Computed values

Crystal	Space group	System	Method	Remark	Result
Cs2MoOF5	-	(100)-cut slab, ≈10-Å-thick layer, film plane {110} in the underlying cubic frame	vdW-DF-cx	-	net magnetic moment μ 0.11 μB per atom
NiPS	P21/c, monoclinic	(010) surface plane, 8.2 Å thick	HSE12s	-	calculated band gap 0.00 eV
α-GeTe	R3m, rhombohedral	vanadium substituting for Ge, 1-in-16 replacement	DFT (LDA)	doubtful: it includes the strain energy of another functional's geometry	substitution energy 0.93 eV
CaAu8Al4	C2/m	Si substituting for Al, 1 in 8	DFT-HSE06	-	average DOS within approximately ±0.4 eV of the Fermi level 0.258 states/eV per atom
wurtzite-derived BeSiN2	-	(010) surface plane, 8.6 Å thick	rSCAN	-	calculated band gap 3.91 eV
Ge3Si6C	Imm2, orthorhombic	neutral Si_Ge (site 1 of 3), 50 atoms per supercell, pure elements as reference	DFT-PBEsol	-	defect formation energy -0.10 eV
IrIn6	P4/mmm, tetragonal	Cd_In (site 1 of 3), 1-in-24 replacement	r2SCAN+SOC	doubtful: it includes the strain energy of another functional's geometry	substitution energy 0.04 eV
Sr2Au4Ga3Al	P-4m2, tetragonal	neutral Ga_Au (site 1 of 3), 30 atoms per supercell, pure elements as reference	r2SCAN+D4	doubtful: it includes the strain energy of another functional's geometry	defect formation energy 0.21 eV
Pd5Au2Sb	C2/m, monoclinic	neutral Au_Pd (next to 4 Au, 6 Pd and 2 Sb), 32 atoms per supercell, pure elements as reference	DFT-HSE06	doubtful: it includes the strain energy of another functional's geometry	defect formation energy 0.62 eV
RuCo4Ni2	I4mm, tetragonal	neutral V_Ru, 35 atoms per supercell, pure elements as reference	DFT-r2SCAN	-	defect formation energy 0.31 eV
Hf2Cu2GeSiBiSb	I212121, orthorhombic	-	DFT (LDA)	-	calculated band gap 0.00 eV
HgBi2	P-3m1, trigonal	(10-11) surface plane, 9.4 Å thick	DFT-PBEsol	-	calculated band gap 0.00 eV
Zn5S3Te2	Cm	neutral Te vacancy (site 2 of 2), 30-atom cell, from the pure elements	GAM	doubtful: it includes the strain energy of another functional's geometry	defect formation energy 1.36 eV
AgBi2F8	C2/m, monoclinic	-	DFT-PBEsol	-	unit cell dimension a 14.89 Å; unit cell dimension b 3.594 Å; unit-cell parameter c 5.860 Å; D_calc 7.506 g cm⁻³; mean nearest-neighbour distance 2.294 Å; β (conventional cell) 106.9 deg
Y3AuAl3Ge2	P-62m, hexagonal	(10-10) surface plane, 18.1 Å thick	PET-MAD-S 1.6 (machine-learned potential)	-	surface energy per unit area 1.12 J m-2
Pd4Ni2Ge2Si	Amm2, orthorhombic	neutral V_Si, supercell size: 36 atoms	r2SCAN+rVV10	-	average DOS within approximately ±0.4 eV of the Fermi level 0.388 states/eV per atom
Na3CoO2	P42/mnm, tetragonal	(100) surface plane, 9.3 Å thick	HISS	-	CBM depth below vacuum 1.61 eV
chalcopyrite ZnSiP2	-	-	PET-OMAD-S (machine-learned potential)	-	atomic volume 18.7 Å^3/atom
ZnGa8Al2	Cmmm	Pb substituting for Al, 1 in 6	DFT-r2SCAN	doubtful: the cells may differ in a second way, such as a distortion that only some of them made, so their differences needn't come from the stated change	average DOS within approximately ±0.4 eV of the Fermi level 0.337 states/eV per atom
BaFeTeO6	P312, trigonal	(11-20) surface plane, 10.2 Å thick	DFT-HSE06	-	net magnetic moment μ 0.44 μB per atom
hexagonal Y2O3	P-3m1, trigonal	(10-11) surface plane, 16.6 Å thick	DFT-HSE06	-	ionisation energy 2.51 eV
Sc2CS	R-3m, rhombohedral	-	DFT-HSE06	-	average DOS within approximately ±0.4 eV of the Fermi level 0.016 states/eV per atom
RhCo3	Pm-3m	(311) surface, 4.3 Å film	BLYP	-	average DOS within approximately ±0.2 eV of the Fermi level 1.266 states/eV per atom; spin polarization near EF -63.63 %; largest on-site spin moment 1.927 Bohr magnetons
WMoSSe3	P2/m, monoclinic	-	rVV10	-	frequency of the lowest Γ-point optical mode (negative values denote imaginary frequencies) 21.99 cm⁻¹